First-principles data

Ta5Ni2 in I4/mmm was studied in SevenNet-0 (machine-learned potential), where its minimum optical phonon frequency ω_min at the Γ point (imaginary modes negative) equals 47.31 cm⁻¹.